Calculated properties

## C3H3N3S3 [#2], P = 1 GPa
CHGNet 0.3.0+D3(BJ) (machine-learned potential) results
remark: without LO-TO splitting
maximum zone-center phonon frequency (no LO-TO splitting): 2894 cm-1

## Ga7P3As3Sb [Imm2]
DFT-HSE06 results
computed band-gap energy: 1.4 eV